Simulation summary

optB88-vdW//r²SCAN+rVV10 predicts that the reaction C4H7O2* + H2 → nPrCOOH + H* at a full inhibitor layer of butanoic acid (bound by nPrCOOH + NH2* → C4H7O2* + NH3; 4.3 per nm²) on amorphous Si3N4 with 4.3 NH2 and 4.3 NH per 100 Å² of surface (surface cell area 1.16 nm²) (remark: r2SCAN+rVV10 missed its lab check on layers' densities and losses; its edge-sharing tetrahedra may be unusually reactive; one patch of a glass that a learned potential made; the slab has a lower form) has a barrier height measured from the adsorbed state of 1.95 eV, a transition-state level, with the zero of energy at the separated reactants of 1.83 eV, a reaction energy to the adsorbed products, relative to the separated reactants of 0.39 eV, a ΔE, separated reactants → separated products of 1.37 eV and a desorption energy of the gaseous by-product of 0.99 eV.